We ran ωB97X-D3(BJ) on gas-phase HCl activation by Ni(PF3)3 through oxidative addition to yield NiHCl(PF3)3 (remark: the path may end in a higher isomer of the product) and found that its Cl-H distance (broken bond, in the product) is 3.64 Å, its Cl-H Mayer bond order (broken bond, in the product) is 0.04, its Ni-Cl distance (new bond in the product) is 2.21 Å, its Ni-Cl Mayer bond order (new bond in the product) is 0.79, its Ni-H distance (new bond in the product) is 1.43 Å and its Ni-H Mayer bond order (new bond in the product) is 0.80.

When the formation of [RhH(acac)Cl] from [Rh(acac)] and HCl by gas-phase oxidative addition (acac: acetylacetonate) is calculated with ωB97X-D3(BJ), the Cl-H distance (broken bond, in the product) is 2.73 Å, the Cl-H Mayer bond order (broken bond, in the product) is 0.02, the Rh-Cl distance (new bond in the product) is 2.25 Å, the Rh-Cl Mayer bond order (new bond in the product) is 0.93, the Rh-H distance (new bond in the product) is 1.49 Å and the Rh-H Mayer bond order (new bond in the product) is 0.96.

When the gas-phase oxidative addition Co(CO)2(NO) + HCl → CoHCl(CO)2(NO) is calculated with ωB97X-D3(BJ), the Cl-H distance (reacting bond in the second reactant) is 1.28 Å, the Cl-H Mayer bond order (reacting bond in the second reactant) is 0.99 and the Hirshfeld charge on the Cl in the second reactant is -0.13 e.

When the transition state of the gas-phase oxidative addition Rh(Me-amd)(CO)2 + HCl → RhH(Me-amd)Cl(CO)2 (singlet path; Me-amd: N,N'-dimethylacetamidinate) is calculated with ωB97X-D3(BJ), the Cl-H distance (breaking bond) is 1.75 Å, the Cl-H Mayer bond order (breaking bond) is 0.31, the Rh-Cl distance (forming bond) is 2.56 Å, the Rh-Cl Mayer bond order (forming bond) is 0.61, the Rh-H distance (forming bond) is 1.58 Å and the Rh-H Mayer bond order (forming bond) is 0.61.

We ran ωB97X-D3(BJ) on an intermediate of the gas-phase oxidative addition Ru(chd)(CO)2 + HCl → RuH(chd)Cl(CO)2 (singlet, with both the old and the new bonds; chd: 1,3-cyclohexadiene) and found that its Cl-H distance (bond that the reaction breaks) is 1.33 Å, its Cl-H Mayer bond order (bond that the reaction breaks) is 0.80, its Ru-Cl distance (bond that the reaction forms) is 2.69 Å, its Ru-Cl Mayer bond order (bond that the reaction forms) is 0.33, its Ru-H distance (bond that the reaction forms) is 2.04 Å and its Ru-H Mayer bond order (bond that the reaction forms) is 0.14.

When the gas-phase oxidative addition RhCl3 + HCl → RhHCl4 is calculated with ωB97X-D3(BJ), the Cl-H distance (reacting bond in the second reactant) is 1.28 Å, the Cl-H Mayer bond order (reacting bond in the second reactant) is 0.99 and the Hirshfeld charge on the Cl in the second reactant is -0.13 e.

When the gas-phase oxidative addition Ru(PhEt) + HCl → RuH(PhEt)Cl (PhEt: ethylbenzene) is calculated with ωB97X-D3(BJ), the Cl-H distance (broken bond, in the product) is 2.73 Å, the Cl-H Mayer bond order (broken bond, in the product) is 0.00, the Ru-Cl distance (new bond in the product) is 2.28 Å, the Ru-Cl Mayer bond order (new bond in the product) is 0.87, the Ru-H distance (new bond in the product) is 1.60 Å and the Ru-H Mayer bond order (new bond in the product) is 0.92.

When the gas-phase oxidative addition Ru(cymene) + HCl → RuH(cymene)Cl (cymene: p-cymene) is calculated with ωB97X-D3(BJ), the Cl-H distance (reacting bond in the second reactant) is 1.28 Å, the Cl-H Mayer bond order (reacting bond in the second reactant) is 0.99 and the Hirshfeld charge on the Cl in the second reactant is -0.13 e.